| formula | space group | system | method | remark | result |
|---|---|---|---|---|---|
| Br5 K2 P1 | I4mm, No. 107 | cell parameters taken from K2PCl5 | r²SCAN+D3(BJ) | - | computed direct band gap 2.699 eV |
| PbB2ZrS3O3 | P1 | - | LDA | - | atomic volume 16.2 Å³/atom |
| Sn5Si3C2 | R3m | - | r2SCAN | - | enthalpy of formation 0.62 eV atom⁻¹ |
| Al4Nb7Mo | I4/mmm | - | SevenNet-l3i5 (machine-learned potential) | doubtful: it relaxed to a cell whose proportions differ from the given one's by over 8% | enthalpy of formation -0.20 eV atom⁻¹ |
| C1 Si6 Sn1 | P-42m, No. 111 | +2.4% (001) biaxial strain | SCAN+rVV10 | - | computed E_gap 0.00 eV |
| Al6 As1 P2 Sb3 | P3m1, No. 156 | +3% (11-20) biaxial strain | r2SCAN | - | atomic volume 26.3 Å³/atom |
| La4 Se3 Sn1 | I4/mmm, No. 139 | - | r²SCAN+D3(BJ) | - | enthalpy of formation -1.97 eV atom⁻¹ |
| CaZnGa4O8 | F-43m | - | GFN1-xTB (tight binding) | - | G_VRH 33.94 GPa; Young's modulus (Voigt–Reuss–Hill average) 91.41 GPa; highest Γ-point phonon frequency of the simulation cell 545.9 1/cm; ν_VRH 0.347; longitudinal acoustic velocity (polycrystalline average) 5.226 km/s; v_t (polycrystal) 2.531 km/s |